formula  symmetry  method  result
YbIn$_2$P$_2$  R$\bar{3}$m  r2SCAN  number of 5d electrons per ytterbium atom in filled states 1.7; number of 4f electrons per ytterbium atom in filled states 13.8; mean energy of the filled ytterbium 4f states measured from the Fermi level -0.34 eV; number of 5s electrons per indium atom in filled states 1.0; mean energy of the filled indium 5s states measured from the Fermi level -6.83 eV; number of 5p electrons per indium atom in filled states 1.7
LiNpTiS$_4$  Imma  r2SCAN  number of 6d electrons per neptunium atom in filled states 2.1; number of 5f electrons per neptunium atom in filled states 4.1; mean energy of the filled neptunium 5f states measured from the Fermi level -0.78 eV; number of 3d electrons per titanium atom in filled states 2.6; mean energy of the filled titanium 3d states measured from the Fermi level -3.37 eV; number of 3p electrons per sulfur atom in filled states 4.7
Cu$_5$GeP  P4/mmm  r2SCAN  number of 3p electrons per phosphorus atom in filled states 4.3; mean energy of the filled phosphorus 3p states measured from the Fermi level -5.00 eV
ordered MgTe$_{0.8}$S$_{0.2}$  I$\bar{4}$m2  r2SCAN+rVV10  number of 5s electrons per tellurium atom in filled states 1.9; VBM-referenced center of mass of the occupied Te 5s partial DOS -9.88 eV; number of 5p electrons per tellurium atom in filled states 5.3; VBM-referenced center of mass of the occupied Te 5p partial DOS -1.38 eV; number of 3p electrons per sulfur atom in filled states 5.4; VBM-referenced center of mass of the occupied S 3p partial DOS -2.28 eV
LaSc$_2$  P$\bar{3}$m1  r2SCAN  number of 5d electrons per lanthanum atom in filled states 2.6; mean energy of the filled lanthanum 5d states measured from the Fermi level -0.99 eV; number of 4f electrons per lanthanum atom in filled states 0.1; mean energy of the filled lanthanum 4f states measured from the Fermi level -0.58 eV; number of 3d electrons per scandium atom in filled states 1.8; mean energy of the filled scandium 3d states measured from the Fermi level -0.81 eV
DyNi4Cd  #216  r2SCAN  number of 5d electrons per dysprosium atom in filled states 2.8; mean energy of the filled dysprosium 5d states measured from the Fermi level -2.66 eV; number of 3d electrons per nickel atom in filled states 8.9; mean energy of the filled nickel 3d states measured from the Fermi level -1.72 eV; number of 4d electrons per cadmium atom in filled states 9.9; mean energy of the filled cadmium 4d states measured from the Fermi level -9.13 eV
ScZrPdZn  P4mm  r2SCAN  number of 3d electrons per scandium atom in filled states 1.9; mean energy of the filled scandium 3d states measured from the Fermi level -2.02 eV; number of 4d electrons per zirconium atom in filled states 3.3; mean energy of the filled zirconium 4d states measured from the Fermi level -2.01 eV; number of 4d electrons per palladium atom in filled states 9.2; mean energy of the filled palladium 4d states measured from the Fermi level -3.80 eV
TiNb$_4$Mo$_3$  Pmmm  r2SCAN  number of 3d electrons per titanium atom in filled states 2.8; mean energy of the filled titanium 3d states measured from the Fermi level -1.32 eV; number of 4d electrons per niobium atom in filled states 4.2; mean energy of the filled niobium 4d states measured from the Fermi level -1.99 eV; number of 4d electrons per molybdenum atom in filled states 5.3; mean energy of the filled molybdenum 4d states measured from the Fermi level -1.99 eV
C$_4$H$_{12}$Cl$_2$CoN$_{20}$  P4nc  r2SCAN+rVV10  number of 3d electrons per cobalt atom in filled states 7.5; VBM-referenced center of mass of the occupied Co 3d partial DOS -1.03 eV; number of 2p electrons per carbon atom in filled states 1.6; VBM-referenced center of mass of the occupied C 2p partial DOS -6.99 eV; number of 2p electrons per nitrogen atom in filled states 3.1; VBM-referenced center of mass of the occupied N 2p partial DOS -5.68 eV
Ag$_5$InTe$_6$  C2/m  r2SCAN+rVV10  number of 4d electrons per silver atom in filled states 9.8; mean energy of the filled silver 4d states measured from the Fermi level -4.45 eV; number of 5s electrons per indium atom in filled states 1.2; mean energy of the filled indium 5s states measured from the Fermi level -5.70 eV; number of 5p electrons per indium atom in filled states 1.8; number of 5s electrons per tellurium atom in filled states 1.8
NiNSe  P2$_1$/c  r2SCAN+rVV10  number of 3d electrons per nickel atom in filled states 8.8; mean energy of the filled nickel 3d states measured from the Fermi level -2.42 eV; number of 2p electrons per nitrogen atom in filled states 3.0; mean energy of the filled nitrogen 2p states measured from the Fermi level -7.70 eV; number of 4p electrons per selenium atom in filled states 4.4; mean energy of the filled selenium 4p states measured from the Fermi level -4.59 eV
Sr$_2$InMoO$_6$  I4/mmm  r2SCAN+U  number of 5s electrons per indium atom in filled states 0.5; VBM-referenced center of mass of the occupied In 5s partial DOS -7.31 eV; number of 5p electrons per indium atom in filled states 0.7; VBM-referenced center of mass of the occupied In 5p partial DOS -5.17 eV; number of 4d electrons per molybdenum atom in filled states 3.5; VBM-referenced center of mass of the occupied Mo 4d partial DOS -5.17 eV
Ti$_6$MnGa$_2$  P$\bar{6}$2m  r2SCAN  number of 3d electrons per titanium atom in filled states 2.9; mean energy of the filled titanium 3d states measured from the Fermi level -1.32 eV; number of 3d electrons per manganese atom in filled states 5.8; mean energy of the filled manganese 3d states measured from the Fermi level -2.33 eV; number of 4s electrons per gallium atom in filled states 1.2; mean energy of the filled gallium 4s states measured from the Fermi level -6.51 eV
La$_2$Pd$_2$Cu$_3$  C2/m  r2SCAN  number of 5d electrons per lanthanum atom in filled states 2.2; mean energy of the filled lanthanum 5d states measured from the Fermi level -2.42 eV; number of 4f electrons per lanthanum atom in filled states 0.2; mean energy of the filled lanthanum 4f states measured from the Fermi level -2.28 eV; number of 4d electrons per palladium atom in filled states 9.3; mean energy of the filled palladium 4d states measured from the Fermi level -3.24 eV
Y4GeAs3  Pm-3m  r2SCAN  number of 4d electrons per yttrium atom in filled states 1.9; number of 4s electrons per germanium atom in filled states 1.4; mean energy of the filled germanium 4s states measured from the Fermi level -7.60 eV; number of 4p electrons per germanium atom in filled states 3.1; mean energy of the filled germanium 4p states measured from the Fermi level -1.10 eV; number of 4s electrons per arsenic atom in filled states 1.5
Sr$_2$Ca$_2$IrO$_6$  C2  r2SCAN  number of 5d electrons per iridium atom in filled states 6.7; VBM-referenced center of mass of the occupied Ir 5d partial DOS -3.68 eV; number of 2p electrons per oxygen atom in filled states 5.2; VBM-referenced center of mass of the occupied O 2p partial DOS -3.45 eV
CaPtIn  P$\bar{6}$2m  r2SCAN  number of 5d electrons per platinum atom in filled states 9.3; mean energy of the filled platinum 5d states measured from the Fermi level -3.14 eV; number of 5s electrons per indium atom in filled states 1.4; mean energy of the filled indium 5s states measured from the Fermi level -5.65 eV; number of 5p electrons per indium atom in filled states 2.4; mean energy of the filled indium 5p states measured from the Fermi level -2.86 eV
TaMoNi$_6$  Pmm2  r2SCAN  number of 5d electrons per tantalum atom in filled states 4.1; mean energy of the filled tantalum 5d states measured from the Fermi level -3.41 eV; number of 4d electrons per molybdenum atom in filled states 5.4; mean energy of the filled molybdenum 4d states measured from the Fermi level -3.31 eV; number of 3d electrons per nickel atom in filled states 8.8; mean energy of the filled nickel 3d states measured from the Fermi level -2.30 eV
Tb$_2$Co$_3$Si$_5$  C2/c  r2SCAN  number of 5d electrons per terbium atom in filled states 2.5; mean energy of the filled terbium 5d states measured from the Fermi level -3.21 eV; number of 3d electrons per cobalt atom in filled states 8.0; mean energy of the filled cobalt 3d states measured from the Fermi level -2.04 eV; number of 3p electrons per silicon atom in filled states 2.8; mean energy of the filled silicon 3p states measured from the Fermi level -3.98 eV
Pb$_2$Np$_3$S$_8$  C2/m  r2SCAN+rVV10  number of 3p electrons per sulfur atom in filled states 4.5; VBM-referenced center of mass of the occupied S 3p partial DOS -2.27 eV
Ti3P-type La3Ge  P42/n  r2SCAN  number of 5d electrons per lanthanum atom in filled states 2.2; mean energy of the filled lanthanum 5d states measured from the Fermi level -1.22 eV; number of 4f electrons per lanthanum atom in filled states 0.1; mean energy of the filled lanthanum 4f states measured from the Fermi level -0.92 eV; number of 4s electrons per germanium atom in filled states 1.4; mean energy of the filled germanium 4s states measured from the Fermi level -7.81 eV
Y$_2$AgAl  P4/mmm  r2SCAN  number of 4d electrons per yttrium atom in filled states 2.1; mean energy of the filled yttrium 4d states measured from the Fermi level -1.91 eV; number of 4d electrons per silver atom in filled states 9.7; mean energy of the filled silver 4d states measured from the Fermi level -5.22 eV; number of 3p electrons per aluminum atom in filled states 2.3; mean energy of the filled aluminum 3p states measured from the Fermi level -1.93 eV
LiZn(SO$_4$)F  Pnma  r2SCAN  number of 2p electrons per fluorine atom in filled states 5.8; VBM-referenced center of mass of the occupied F 2p partial DOS -3.21 eV
Ag3In  I4/mmm  r2SCAN  number of 4d electrons per silver atom in filled states 9.8; mean energy of the filled silver 4d states measured from the Fermi level -5.13 eV; number of 5s electrons per indium atom in filled states 1.4; mean energy of the filled indium 5s states measured from the Fermi level -5.99 eV; number of 5p electrons per indium atom in filled states 2.6; mean energy of the filled indium 5p states measured from the Fermi level -3.33 eV
C12H14N2O4S  Pc  r2SCAN+rVV10  number of 2p electrons per nitrogen atom in filled states 3.6; VBM-referenced center of mass of the occupied N 2p partial DOS -5.80 eV; number of 3p electrons per sulfur atom in filled states 4.4; VBM-referenced center of mass of the occupied S 3p partial DOS -1.21 eV
NaAg$_2$PuCl$_6$  R$\bar{3}$  r2SCAN+U  number of 4d electrons per silver atom in filled states 9.9; VBM-referenced center of mass of the occupied Ag 4d partial DOS -2.04 eV; number of 6d electrons per plutonium atom in filled states 1.8; number of 5f electrons per plutonium atom in filled states 5.2; VBM-referenced center of mass of the occupied Pu 5f partial DOS -0.64 eV; number of 3p electrons per chlorine atom in filled states 5.5
Au3Ge2Sb2  C2/m  r2SCAN  number of 5d electrons per gold atom in filled states 9.6; mean energy of the filled gold 5d states measured from the Fermi level -5.15 eV; number of 4s electrons per germanium atom in filled states 1.6; mean energy of the filled germanium 4s states measured from the Fermi level -8.60 eV; number of 4p electrons per germanium atom in filled states 2.7; mean energy of the filled germanium 4p states measured from the Fermi level -3.73 eV
C$_{22}$H$_{34}$Al$_2$N$_2$  P$\bar{1}$  r2SCAN+rVV10  number of 2p electrons per carbon atom in filled states 3.1; VBM-referenced center of mass of the occupied C 2p partial DOS -3.98 eV
RbCmPo$_2$  R$\bar{3}$m  r2SCAN+rVV10  number of 4p electrons per rubidium atom in filled states 6.0; VBM-referenced center of mass of the occupied Rb 4p partial DOS -11.31 eV; per-atom curium 6d orbital population (occupied states) 1.8; centre of the filled Cm 6d band with respect to the valence band maximum -2.43 eV; per-atom curium 5f orbital population (occupied states) 7.1; centre of the filled Cm 5f band with respect to the valence band maximum -3.45 eV
2H-AgCoO$_2$  -  r2SCAN+U  number of 4d electrons per silver atom in filled states 9.7; VBM-referenced center of mass of the occupied Ag 4d partial DOS -3.44 eV; number of 3d electrons per cobalt atom in filled states 7.2; VBM-referenced center of mass of the occupied Co 3d partial DOS -2.19 eV; number of 2p electrons per oxygen atom in filled states 5.0; VBM-referenced center of mass of the occupied O 2p partial DOS -3.87 eV
Li3ReH6  Cmc21  r2SCAN  number of 5d electrons per rhenium atom in filled states 6.5; VBM-referenced center of mass of the occupied Re 5d partial DOS -2.28 eV; number of 1s electrons per hydrogen atom in filled states 1.3; VBM-referenced center of mass of the occupied H 1s partial DOS -4.79 eV
BiSb$_2$Te$_4$  R$\bar{3}$m  r2SCAN+rVV10  number of 5p electrons per antimony atom in filled states 2.9; mean energy of the filled antimony 5p states measured from the Fermi level -4.11 eV; number of 5s electrons per tellurium atom in filled states 1.9; mean energy of the filled tellurium 5s states measured from the Fermi level -11.82 eV; number of 5p electrons per tellurium atom in filled states 4.2; mean energy of the filled tellurium 5p states measured from the Fermi level -3.39 eV